First-principles data

HF-driven Si-O bond rupture in SiF-O at a corner of the triangular prism Si6O9, along the edge between its two triangles, with H on the other corners, in water (cluster model of SiO2), associative attack at 1 molar etchant, with 3 more water molecules included explicitly
functional: ωB97M-V/SMD//B3LYP-D4
remark: this method missed its lab check
ΔE(IM3, adduct) relative to separated reactants: -26.7 kJ mol⁻¹
electronic energy of the fourth transition state (Si–O bond breaking) with respect to the isolated reactants: -20.7 kJ mol⁻¹
ΔE_elec of the product complex vs. separated reactants: -26.8 kJ mol⁻¹

the aqueous cleavage of the Si-N bond of Si(NH2)2(OH)-NHSiH3 (a cluster model of silicon nitride) by NH2OH (by its O), 3 further explicit waters, etchant at 1 mol/L, associative path
functional: ωB97M-V/SMD//B3LYP-D4
remark: this method missed its lab check
ΔE(IM3, adduct) relative to separated reactants: -24.4 kJ mol⁻¹

Ti–O bond cleavage in Ti(OH)3-OTi(OH)3 (TiO2 cluster model) by HF2⁻ and NH4⁺ in aqueous solution, with 3 extra waters treated explicitly, 1 mol L⁻¹ preassembled etchant, metal first coordinates the incoming group
functional: ωB97M-V/SMD//B3LYP-D4
remark: this method missed its lab check; includes the metal's uptake of water; the metal may hold too few waters; forms with a further bridge, which can be much lower, were left out
electronic energy of INT3 with respect to the isolated reactants, target bond still intact and a new group other than water coordinated to the metal: -148.1 kJ mol⁻¹
electronic energy of the fourth transition state (Ti–O bond breaking) with respect to the isolated reactants: -107.6 kJ mol⁻¹

the aqueous cleavage of the Sc-O bond of Sc(OH)F(H2O)-OSc(OH)2(H2O) (a cluster model of Sc2O3) by HF2⁻, 3 further explicit waters, etchant at 1 mol/L, a path on which the metal first binds the new group
functional: ωB97M-V/SMD//B3LYP-D4
remark: this method missed its lab check; includes the metal's uptake of water; the metal may hold too few waters; forms with a further bridge, which can be much lower, were left out
electronic energy of INT3 with respect to the isolated reactants, target bond still intact and a new group other than water coordinated to the metal: -211.7 kJ mol⁻¹
electronic energy of the fourth transition state (Sc–O bond breaking) with respect to the isolated reactants: -192.9 kJ mol⁻¹